YPtAg₂ (I4/mmm), (100) face, thickness t = 6.0 Å
functional: HSE06
density of states within about 0.2 eV of the Fermi energy: 0.468 states/eV per atom

CuMoO₄-III, Cu-site Sb (SbCu), substitution level 1/4
functional: r²SCAN
remark: not the ground state; doubtful
energy of substitution: -0.9 eV

Sn₄S₆SeTe (R3m), neutral antisite Te on the S sublattice (TeS) (site 1 of 2), supercell size: 24 atoms
functional: r²SCAN
mean radial shift ⟨Δr⟩ of the defect's first neighbours (negative if inward): 0.060 angstrom
displacement d_max of the most displaced host atom: 0.097 angstrom

Mg₃Y₃PtCu₂ (P-62m)
functional: PET-OMat-S (machine-learned potential)
cell volume per atom: 21 A^3/atom

NiC2N2S2 (C2/m), Pt substituting for Ni, 1 in 4
functional: r²SCAN
computed energy gap between occupied and unoccupied states: 0.939 eV

MnNi₅ (Cmmm), (100) face, thickness t = 3.5 Å
functional: vdW-DF2
computed band gap: 0.0 eV

Cs₂BaSrTe₂F₂ (P4mm)
functional: r²SCAN
m_e*: 0.86 m₀

HfCoSi (Pnma), neutral interstitial Co (Coᵢ), supercell size: 24 atoms
functional: LDA
density of states within about 0.4 eV of the Fermi energy: 0.624 states/eV per atom

Mg3IrAu2 (P4/mmm), (110) surface, 13.4 Å film
functional: LDA
density of states within about 0.2 eV of the Fermi energy: 0.401 states/eV per atom

Ca₂Pt₂Pd₂P₃ (I-4m2)
functional: GGA-PBEsol
computed band gap: 0.0 eV

Sr₂CuF₆ (Cmce), Cu-site Al (AlCu), substitution level 1/4
functional: HSE06
computed energy gap between occupied and unoccupied states: 2.359 eV
M_tot per cell: 2 μB
maximum spin magnetic moment on a single atom: 0.824 μB

RhPdCuIn (F-43m)
functional: r²SCAN
density of states within about 0.4 eV of the Fermi energy: 0.320 states/eV per atom

tetragonal AgInSe₂, (110) face, thickness t = 8.6 Å
functional: GGA-PBEsol
surface formation energy: 0.3 J m⁻²

Mg₂Rh₅CoB₂ (P4/mbm), Mg-site Zn (ZnMg), substitution level 1/8
functional: r²SCAN
a-axis length: 9.311 angstrom
length of lattice vector c: 2.893 angstrom
mean dopant–neighbour distance over the 15 closest atoms: 2.809 angstrom
relative change in volume per atom: -0.344 %

Co₂₀Al₃B₆ (Fm-3m), B-site O (OB), substitution level 1/6
functional: r2SCAN+rVV10
density of states within about 0.4 eV of the Fermi energy: 0.762 states/eV per atom
spin polarisation of the electronic states near the Fermi level: -53.72 %
M_tot per cell: 26.29 μB
maximum spin magnetic moment on a single atom: 1.863 μB

SrAgZnSi₂ (I-4m2), (100) face, thickness t = 8.5 Å
functional: GGA-PBEsol
density of states within about 0.2 eV of the Fermi energy: 0.372 states/eV per atom

InAlBi₂ (I-42d), In-site Sn (SnIn), substitution level 1/8
functional: PBEsol+D3(BJ)
computed energy gap between occupied and unoccupied states: 0.000 eV

NaRhS₂ (P-3m1)
functional: r2SCAN+rVV10
remark: doubtful: it includes the strain energy of another functional's geometry
ΔE_f: -1.0 eV per atom

Pt2NiAl4 (R-3m), (10-10) surface, 4.8 Å film
functional: r²SCAN
density of states within about 0.2 eV of the Fermi energy: 0.402 states/eV per atom

SrTiO₃ (Imma), O-site N (NO) (5-fold site), 16.7% N-doped
functional: LDA
M_tot per cell: 0.982 μB
maximum spin magnetic moment on a single atom: 0.782 μB

Ba₄Ni (Fdd2), neutral Ni vacancy (VNi), 30-atom host supercell, Ni-rich regime
functional: vdW-DF2
remark: doubtful: it includes the strain energy of another functional's geometry
formation energy: 0.8 eV

YCuSe2 (P3m1), neutral H interstitial, 36-atom cell
functional: GGA-PBEsol
M_tot per cell: 0.998 μB
maximum spin magnetic moment on a single atom: 0.177 μB

LaGaAl₃ (I4mm)
functional: LDA
remark: doubtful: it includes the strain energy of another functional's geometry
ΔE_f: -0.4 eV per atom

Sr₂Ag₂ZrS₅ (C2/m), neutral Ag vacancy (VAg), 30-atom supercell, referenced to the pure elements
functional: GGA-PBEsol
formation energy: 0.7 eV